Calculated properties

PBEsol predicts that ZrTiVN3 (space group P3m1) (-3% biaxial strain in the (11-20) plane) has a lattice constant a of 2.989 Å, a lattice constant c of 7.156 Å, a density of 6.777 g/cm³, a mean distance to the nearest neighbour of 2.051 Å, a shortest distance from Ti to its first shell of neighbours of 2.037 Å and a longest distance from Ti to its first shell of neighbours of 2.136 Å.